formula; space group; functional; result; measured
Ag2HgSnTe2Se2; C2; r²SCAN+rVV10; "mass density 6.53 g/cm^3; energy relative to the most stable decomposition products 39 meV per atom; cohesive energy (E_coh) 2.82 eV per atom"; -
TiTaN2; P63/mmc; DFT-r2SCAN; "mass density 10.59 g/cm^3; energy relative to the most stable decomposition products 70 meV per atom; cohesive energy (E_coh) 7.14 eV per atom; density of states at the Fermi level 0.46 per eV per atom"; -
SrCa2LaIr; P4/mmm; DFT-r2SCAN; "mass density 4.25 g/cm^3; energy relative to the most stable decomposition products 21 meV per atom; cohesive energy (E_coh) 3.73 eV per atom; density of states at the Fermi level 0.54 per eV per atom"; -
Mn4CoNi3; Im-3m; DFT-r2SCAN; "mass density 7.70 g/cm^3; energy relative to the most stable decomposition products -8 meV per atom; cohesive energy (E_coh) 4.24 eV per atom; density of states at the Fermi level 0.17 per eV per atom"; -
CaScAu2; Fm-3m; DFT-PBEsol; "mass density 9.70 g/cm^3; density of states at the Fermi level 0.69 per eV per atom"; -
NdCu2BS4; P3121; DFT-r2SCAN; "mass density 4.89 g/cm^3; energy relative to the most stable decomposition products -3 meV per atom"; -
Ti6Os5Cd; P4/mmm; DFT-r2SCAN; "mass density 12.27 g/cm^3; energy relative to the most stable decomposition products 27 meV per atom; cohesive energy (E_coh) 6.47 eV per atom; density of states at the Fermi level 0.37 per eV per atom"; -
Co2OsGe4; I41/a; DFT-r2SCAN; "mass density 9.92 g/cm^3; energy relative to the most stable decomposition products 49 meV per atom; cohesive energy (E_coh) 4.76 eV per atom; density of states at the Fermi level 0.05 per eV per atom"; -
Co4Mn5O10; Cc; r²SCAN+U; "mass density 4.93 g/cm^3; energy relative to the most stable decomposition products 69 meV per atom"; -
Sc3P2S; P-3m1; DFT-r2SCAN; "mass density 3.42 g/cm^3; energy relative to the most stable decomposition products 10 meV per atom; density of states at the Fermi level 0.25 per eV per atom"; -
ScW2B6; R-3m; DFT-r2SCAN; "mass density 9.47 g/cm^3; energy relative to the most stable decomposition products 15 meV per atom; cohesive energy (E_coh) 6.94 eV per atom; density of states at the Fermi level 0.18 per eV per atom"; -
CsCl-type CsH; Pm-3m; DFT-r2SCAN; "mass density 4.01 g/cm^3; cohesive energy (E_coh) 1.75 eV per atom"; "CsH (B1, Fm-3m): density 3.4 g/cm³; CsH (Fm-3m): cohesive energy 82.7 kcal/mol (298 K)"
IrBe; P-6m2; DFT-r2SCAN; "mass density 14.70 g/cm^3; energy relative to the most stable decomposition products 118 meV per atom; cohesive energy (E_coh) 5.93 eV per atom; density of states at the Fermi level 0.28 per eV per atom"; -
CsAgSnTe3; C2/c; r²SCAN+rVV10; "mass density 5.25 g/cm^3; energy relative to the most stable decomposition products 23 meV per atom; cohesive energy (E_coh) 3.00 eV per atom"; -
CaTiO3; R3c; DFT-r2SCAN; "mass density 3.98 g/cm^3; energy relative to the most stable decomposition products 10 meV per atom; cohesive energy (E_coh) 6.50 eV per atom"; CaTiO3 (perovskite, Pnma): density 4 g/cm³ (approximate)
NaMgScWN4; Pc; DFT-r2SCAN; "mass density 4.89 g/cm^3; cohesive energy (E_coh) 5.35 eV per atom"; -